Calculated properties

## PdCu2Au6 (C2/m)
DFT-r2SCAN results
Cu NQCC (absolute value): 4.40 MHz
highest Cu NQR frequency: 2.22 MHz

## monoclinic intermetallic Sc2Ag8Zn (C2/m)
DFT-r2SCAN results
Zn NQCC (absolute value): 7.62 MHz
highest Zn NQR frequency: 2.21 MHz

## La2MgTiO6 (C2/m)
DFT-r2SCAN results
Mg NQCC (absolute value): 1.80 MHz
highest Mg NQR frequency: 0.514 MHz
Vzz(Ti): -0.88 ×10²¹ V/m²
η of the EFG at Ti: 0.10
Ti NQCC (absolute value): 5.28 MHz
highest Ti NQR frequency: 1.13 MHz

## SrCuMnTe3 (Cmcm)
r2SCAN+rVV10 results
Cu NQCC (absolute value): 1.73 MHz
highest Cu NQR frequency: 0.965 MHz
Vzz(Mn): 1.39 ×10²¹ V/m²
η of the EFG at Mn: 0.09
Mn NQCC (absolute value): 11.1 MHz
highest Mn NQR frequency: 3.33 MHz

## orthorhombic Rb2MnSiS4 (Fddd)
r2SCAN+rVV10 results
S NQCC (absolute value): 16.0 MHz
highest S NQR frequency: 8.35 MHz

## Sr2MnRh4Sn3 (P-4m2)
DFT-r2SCAN results
Mn NQCC (absolute value): 18.7 MHz
highest Mn NQR frequency: 5.62 MHz

## monoclinic C8H4Br2O2 (C2/c)
r2SCAN+rVV10 results
Br NQCC (absolute value): 580 MHz
highest Br NQR frequency: 290 MHz

## V3Mo3Al2 (R32)
DFT-r2SCAN results
Mo NQCC (absolute value): 8.48 MHz
highest Mo NQR frequency: 2.54 MHz
Vzz(Al): 0.19 ×10²¹ V/m²
η of the EFG at Al: 0.00
Al NQCC (absolute value): 0.682 MHz
highest Al NQR frequency: 0.205 MHz

## CuMnGaTe4 (P4122)
r2SCAN+rVV10 results
Mn NQCC (absolute value): 2.13 MHz
highest Mn NQR frequency: 0.638 MHz
Vzz(Ga): -0.87 ×10²¹ V/m²
η of the EFG at Ga: 0.30
Ga NQCC (absolute value): 3.60 MHz
highest Ga NQR frequency: 1.83 MHz

## rhombohedral Cs8OCl3F3 (R-3m)
r2SCAN+rVV10 results
Cl NQCC (absolute value): 2.23 MHz
highest Cl NQR frequency: 1.12 MHz
Vzz(F): -0.151 ×10²¹ V/m²
η of the EFG at F: 0.96

## monoclinic KCeCuCl6 (potassium cerium copper chloride) (C2/c)
r2SCAN+rVV10 results
Cu NQCC (absolute value): 60.2 MHz
highest Cu NQR frequency: 30.1 MHz

## orthorhombic intermetallic Au8In2Ga (Immm)
DFT-r2SCAN results
Ga NQCC (absolute value): 33.2 MHz
highest Ga NQR frequency: 17.5 MHz

## tetragonal intermetallic CaAu4Al2 (I4/mmm)
DFT-r2SCAN results
Al NQCC (absolute value): 1.53 MHz
highest Al NQR frequency: 0.458 MHz

## orthorhombic intermetallic VW4Mo4 (Fmmm)
DFT-r2SCAN results
Mo NQCC (absolute value): 0.465 MHz
highest Mo NQR frequency: 0.134 MHz

## orthorhombic Sr2Ca2Cu3GaO9 (Ima2)
DFT-r2SCAN results
Ca NQCC (absolute value): 1.69 MHz
highest Ca NQR frequency: 0.361 MHz
Vzz(Ga): -9.00 ×10²¹ V/m²
η of the EFG at Ga: 0.37
Ga NQCC (absolute value): 37.2 MHz
highest Ga NQR frequency: 19.0 MHz

## rhombohedral intermetallic Mg3Pd3In (R-3m)
DFT-r2SCAN results
Pd NQCC (absolute value): 125 MHz
highest Pd NQR frequency: 37.4 MHz
Vzz(In): 13.7 ×10²¹ V/m²
η of the EFG at In: 0.00
In NQCC (absolute value): 255 MHz
highest In NQR frequency: 42.5 MHz